[HSE12s] ZrTaCoSi2 [I-4m2]: D(E) averaged from about 0.2 eV below to about 0.2 eV above EF = 0.354 states/eV per atom, spin polarization ratio near the Fermi energy = 16.07 %, highest spin moment of any atom = 2.048 μB
[SG4] TaW4Ge2Si8 [I4/mmm], Ga on the Ge site, 12.5% Ga-doped: D(E) averaged from about 0.4 eV below to about 0.4 eV above EF = 0.188 states/eV per atom
[HSE06] LuSeO3F [P21/m], (100) surface, 8.5 Å film: E_vac − E_VBM = 8.33 eV
[r2SCAN] Ti12Sn3Pb [Imm2]: E_form = -0.28 eV per atom
[N12] CaPd4P2 [P42/mnm]: D(E) averaged from about 0.4 eV below to about 0.4 eV above EF = 0.513 states/eV per atom
[MACE-MPA-0 (machine-learned potential)] YbRh2Si2 [I4/mmm], neutral missing Rh atom, 25-atom cell, chemical potentials of the pure elements: ΔEf = 2.78 eV
[MS1] LaIrRhAs2 [Cmme]: D(E) averaged from about 0.4 eV below to about 0.4 eV above EF = 0.578 states/eV per atom
[HSE06] Y2AuCuSi2 [P-6m2], Ni on the Cu site, 1 of 4 replaced: D(E) averaged from about 0.4 eV below to about 0.4 eV above EF = 0.221 states/eV per atom
[rev-vdW-DF2] CaPd2InGa, (100)-oriented slab, ca. 9 Å thick, in the ordered crystal's own setting, outermost Ga sites occupied by Sn: electron work function = 4.12 eV
[PET-MAD-S 1.6 (machine-learned potential)] In2Ag12AlGa [I4/mmm]: polycrystalline shear modulus in the Voigt-Reuss-Hill approximation = 17.90 GPa, E_VRH = 49.87 GPa, highest Γ-point phonon frequency of the simulation cell = 199.0 cm-1, ΔH_mix relative to InAg6Al (P4/mmm) and InAg6Ga (P4/mmm) = 0.041 meV atom⁻¹, Poisson's ratio (Voigt–Reuss–Hill average) = 0.393, polycrystalline longitudinal sound velocity = 3.266 km/s
[vdW-DF2] HfNi2Si2 [P4/nmm], (100) surface, 5.5 Å film (remark: doubtful: it includes the strain energy of another functional's geometry): E_surf = 1.43 J/m²
[LDA] Nb7Rh6 [R-3m] (remark: doubtful: it includes the strain energy of another functional's geometry): E_form = -0.37 eV per atom
[HSE06] RbTlIn2I4 [P2/m] (remark: doubtful): me* = 0.34 m_e
[r2SCAN+SOC] CaMg2Pt [Pnma], Li on the Mg site, 1 of 16 replaced: D(E) averaged from about 0.4 eV below to about 0.4 eV above EF = 0.459 states/eV per atom
[r2SCAN] ZnGa2SiAs4 [I-42m], Ge on the Ga site, 1 of 10 replaced: unit-cell edge length a = 5.653 Å, c = 11.16 Å, mean dopant–neighbour distance over the 4 closest atoms = 2.506 Å, change in cell volume per atom = 0.888 %
[PBEsol] VCrPd6 [P4/mmm]: D(E) averaged from about 0.4 eV below to about 0.4 eV above EF = 1.026 states/eV per atom, spin polarization ratio near the Fermi energy = 54.25 %, highest spin moment of any atom = 3.114 μB
[LDA] BeAs2 [C2/c] (remark: doubtful: it includes the strain energy of another functional's geometry): E_form = -0.14 eV per atom
[AM05] TiNbMoCo [Imm2], (010) surface, film 8.5 angstroms in thickness: D(E) averaged from about 0.2 eV below to about 0.2 eV above EF = 1.153 states/eV per atom
[BEEF-vdW] Y5CuTe4 [I4/m], Ag on the Cu site, 1 of 4 replaced (remark: doubtful: it includes the strain energy of another functional's geometry): substitution energy = 0.06 eV
[MACE-MPA-0 (machine-learned potential)] V2W [P63/mmc]: mean atomic volume = 14.3 Å^3/atom
[PBEsol] MnCo4Ga3 [R-3m], Al on the Ga site (14-fold site), 1 of 12 replaced: substitution energy = -0.48 eV
[PBEsol] Sc8AsP5S2 [Immm]: E_form = -1.70 eV per atom
[r2SCAN] Au3In4 [I-43d], Cu on the Au site, 1 of 12 replaced: substitution energy = 0.86 eV
[PET-OMAD-S (machine-learned potential)] CuZn3Ga [Cmcm], (010) surface, film 11.5 angstroms in thickness: E_surf = 0.97 J/m²